Crystal & Symmetry & Functional & Remark & m_e* [mₑ] \\
\hline
Sc2In2GaN5 & C2/m & DFT (r2SCAN) & doubtful & 0.20 \\